| compound | system | theory | remark | core-level Pt 4f7/2 binding energy (from the Fermi level, calibrated to one measured line) [eV] | core-level Pt 4f7/2 binding-energy shift (relative to the substrate's own line) [eV] | initial-state part of the Pt 4f7/2 shift (relative to the substrate's own line) [eV] | final-state (screening) part of the Pt 4f7/2 shift (relative to the substrate's own line) [eV] |
|---|---|---|---|---|---|---|---|
| Pt(111) with one fcc-bound O atom per four top-layer Pt atoms (2×2 periodicity) | surface Pt atom (bonded to 9 Pt, and to C of the adsorbate; 1.1 Å below the adsorbate-free surface's top heavy atom) beside the adsorbed product of the step Ru(dmbd)(CO)3 → Ru(dmbd)(CO)2* + CO* (dmbd = 2,3-dimethylbutadiene), adsorbate coverage of 0.94 per nm² | r2SCAN ΔSCF on r2SCAN+rVV10 geometries | its lab check passed, but had no case like this; the program warned about the relaxation's electronic state; the product may have lower forms | 72.32 | 1.26 | 0.88 | 0.38 |